At the r2SCAN level, Ni on In's site in bixbyite In2O3 (Ia-3) (S6-symmetric In site, charge -1, 2 unpaired electrons) shows an off-centre shift of nickel relative to the lattice site of 0.00 Å.